Simulation summary

r2SCAN+rVV10 gives rhombohedral ZnInPSe (R3m, #160) a crystallographic density Dx of 4.99 g/cc, an energy above the convex hull of competing phases of 19 meV/atom and an E_coh of 3.21 eV atom⁻¹. anisotropic Eliashberg theory in r2SCAN predicts that BaSrZn (P4/nmm) has a Tc (anisotropic Eliashberg, r2SCAN, any SOC correction included) of 0.2 K.